{"compound": "a-InGaZnO4 obtained at a quenching rate of 3 K ps⁻¹", "system": "Ga atom (bonded to 4 O at 1.83 to 1.88 Å) (the higher in coupling of 2 such), defect-free, melt-quenched sample 8", "method": "r2SCAN", "remark": "such values missed their lab check; a learned potential made the glass", "gallium-71 quadrupolar coupling C_Q [MHz]": 11.9, "EFG asymmetry parameter η": 0.70}
{"compound": "amorphous In-Ga-Zn oxide (In:Ga:Zn = 1:3:2)", "system": "Ga atom (bonded to 4 O; 3.57 Å from the defect) at interstitial H (charge -1; as H on metal; nearest metals Zn at 1.7 Å, Zn at 1.7 Å, Ga at 2.8 Å, Ga at 3.0 Å and Ga at 3.4 Å)", "method": "r2SCAN", "remark": "such values missed their lab check; a learned potential made the glass; usually not the lowest form at this charge; the sign means little, as η is near 1", "gallium-71 quadrupolar coupling C_Q [MHz]": 12.6, "EFG asymmetry parameter η": 0.95}
{"compound": "amorphous In-Ga-Zn-O (In:Ga:Zn = 1:1:2)", "system": "Ga atom (bonded to 4 O; 3.61 Å from the defect) at an O vacancy holding two H (charge 0; as two H on metals; the missing O was bonded to 1 In and 3 Zn; nearest metals Zn at 1.8 Å, In at 2.1 Å, Zn at 2.1 Å, Zn at 2.6 Å and Zn at 3.5 Å)", "method": "HSE06 on r2SCAN geometries", "remark": "such values missed their lab check; a learned potential made the glass", "gallium-71 quadrupolar coupling C_Q [MHz]": -15.5}
{"compound": "amorphous In-Ga-Zn-O (In:Ga:Zn = 2:1:1)", "system": "Ga atom (bonded to 4 O; 3.85 Å from the defect) at an O vacancy (charge 0; the missing O was bonded to 3 In and 1 Zn; nearest metals In at 1.8 Å, In at 2.0 Å, Zn at 2.1 Å, In at 2.6 Å and Ga at 3.3 Å)", "method": "LAK on r2SCAN geometries", "remark": "such values missed their lab check; a learned potential made the glass", "gallium-71 quadrupolar coupling C_Q [MHz]": -14.0}
{"compound": "amorphous Ga2O3", "system": "Ga atom (bonded to 4 O; 3.78 Å from the defect) at an O vacancy (charge 0; the missing O was bonded to 3 Ga; nearest metals Ga at 1.6 Å, Ga at 1.6 Å, Ga at 3.0 Å, Ga at 3.1 Å and Ga at 3.8 Å)", "method": "LAK on r2SCAN geometries", "remark": "such values missed their lab check; a learned potential made the glass", "gallium-71 quadrupolar coupling C_Q [MHz]": -14.2}
{"compound": "amorphous In-Ga-Zn-O (In:Ga:Zn = 1:4:1)", "system": "Ga atom (bonded to 4 O; 3.35 Å from the defect) at an O vacancy holding two H (charge +2; as one H on metal and a hydroxyl; the missing O was bonded to 1 In and 2 Ga; nearest metals Ga at 1.6 Å, Ga at 2.0 Å, In at 2.6 Å, Ga at 3.2 Å and Ga at 3.3 Å)", "method": "LAK on r2SCAN geometries", "remark": "such values missed their lab check; a learned potential made the glass", "gallium-71 quadrupolar coupling C_Q [MHz]": -7.3}
{"compound": "amorphous In-Ga oxide (In:Ga = 1:5)", "system": "Ga atom (bonded to 5 O; 3.81 Å from the defect) at interstitial H (charge -1; as a hydroxyl; nearest metals Ga at 2.6 Å, Ga at 2.6 Å, Ga at 2.7 Å, Ga at 2.8 Å and Ga at 2.8 Å)", "method": "r2SCAN", "remark": "such values missed their lab check; a learned potential made the glass; metals trap two of the electrons, and in HSE06 such forms are almost never as stable as charge +1; includes a lasting rearrangement of the glass", "gallium-71 quadrupolar coupling C_Q [MHz]": 12.3, "EFG asymmetry parameter η": 0.84}
{"compound": "amorphous Ga-Zn oxide (Ga:Zn = 5:1)", "system": "Ga atom (bonded to 5 O; 2.55 Å from the defect) at interstitial H (charge -1; as a hydroxyl; nearest metals Ga at 2.4 Å, Ga at 2.6 Å, Ga at 2.6 Å, Ga at 2.8 Å and Zn at 2.8 Å)", "method": "LAK on r2SCAN geometries", "remark": "such values missed their lab check; a learned potential made the glass; it may ionize in a larger cell; metals trap two of the electrons, and in HSE06 such forms are almost never as stable as charge +1; includes a lasting rearrangement of the glass", "gallium-71 quadrupolar coupling C_Q [MHz]": 12.2}
{"compound": "amorphous In-Ga-Zn-O (In:Ga:Zn = 1:2:1)", "system": "Ga atom (bonded to 4 O; 3.37 Å from the defect) at an O vacancy (charge +2; the missing O was bonded to 3 Ga; nearest metals Ga at 2.0 Å, Ga at 2.1 Å, Ga at 2.2 Å, Zn at 2.7 Å and Zn at 3.1 Å)", "method": "HSE06 on r2SCAN geometries", "remark": "such values missed their lab check; a learned potential made the glass", "gallium-71 quadrupolar coupling C_Q [MHz]": -10.8}
{"compound": "amorphous In-Ga-Zn-O (In:Ga:Zn = 3:2:1)", "system": "Ga atom (bonded to 4 O; 3.10 Å from the defect) at an O vacancy holding one H (charge -1; as H on metal; the missing O was bonded to 2 In, 1 Ga and 1 Zn; nearest metals Ga at 2.1 Å, In at 2.1 Å, Zn at 2.4 Å, In at 2.5 Å and In at 3.6 Å)", "method": "HSE06 on r2SCAN geometries", "remark": "such values missed their lab check; a learned potential made the glass; metals trap two of the electrons, and in HSE06 such forms are almost never as stable as charge +1; includes a lasting rearrangement of the glass", "gallium-71 quadrupolar coupling C_Q [MHz]": -10.9}